Calculated properties

HfCl4 adsorption on fluorinated rutile-phase SnO2(110) (4.7 F_t and 4.7 F_br per nm²), adsorbed as the whole molecule, 0.78 per square nanometre; r2SCAN+rVV10 (remark: partly dissociated, with a bond stretched by over 18%; a bond of the surface opens); shortest bond from adsorbate Cl to surface Sn: 2.38 Å; shortest bond from adsorbate Hf to surface F: 2.08 Å; maximum change in Hf–Cl bond length upon adsorption: 0.530 Å